First-principles data

With r2SCAN+rVV10, we obtain for HgO$_2$Rb$_2$ (space group I4/mmm) a density of 5.67 g/cm³, an energy above competing phases of -238 meV/atom and a cohesive energy of 2.81 eV/atom.